LDA predicts that an Al-on-Sn substitution in Sn2Mo (space group I4/mcm) (on 1 of 16 sublattice sites) has a substitution energy E_sub of 0.16 eV.

r2SCAN+D4 gives N substituting for O (5-fold site) in Na2BaMgP2O8 (space group P-3) (1 in 24) a substitution energy E_sub of 5.62 eV.

HSE06 gives a Cl-on-O substitution (site 2 of 8) in AlGa3SiO8 (space group Cm) (on 1 of 16 sublattice sites) (remark: doubtful: it includes the strain energy of another functional's geometry) a substitution energy E_sub of 6.37 eV.

MACE-MPA-0 (machine-learned potential) gives a Ni-on-Pd substitution (12-fold site) in AlPd5Y (space group P4/mmm) (on 1 of 20 sublattice sites) a substitution energy E_sub of 0.98 eV.

optB88-vdW gives Ba substituting for Sr (site 2 of 2) in Sr3Ti2RuO9 (space group P-3m1) (1 in 6) (remark: doubtful: it includes the strain energy of another functional's geometry) a substitution energy E_sub of 0.26 eV.

PBEsol gives a Na-on-Cr substitution in MoSi2-type AlCr2 (on 1 of 18 sublattice sites) a substitution energy E_sub of 3.88 eV.

r2SCAN gives a Sc-on-Ta substitution in C14 Co2Ta (space group P63/mmc) (on 1 of 12 sublattice sites) a substitution energy E_sub of -0.23 eV.

HSE06 predicts that Ni substituting for Mn in TiMo2Mn (space group F-43m) (1 in 8) has a substitution energy E_sub of -2.29 eV.

HSE06 gives a Se-on-P substitution (site 2 of 2) in Hg2Ge2P3As (space group C2) (on 1 of 12 sublattice sites) (remark: doubtful) a substitution energy E_sub of 0.38 eV.

optB86b-vdW gives Ag substituting for Zn (site 1 of 4) in Hg3Zn4Te7 (space group Cm) (1 in 12) (remark: doubtful: it includes the strain energy of another functional's geometry) a substitution energy E_sub of 0.99 eV.

PBEsol gives a Cd-on-In substitution in InHf3N2 (space group P63/mmc) (on 1 of 6 sublattice sites) a substitution energy E_sub of 0.59 eV.

HSE06 gives Zn substituting for Al (next to 11 Al and 1 Ge) in Al8Ge (space group I4/mmm) (1 in 24) (remark: doubtful: it includes the strain energy of another functional's geometry) a substitution energy E_sub of 0.15 eV.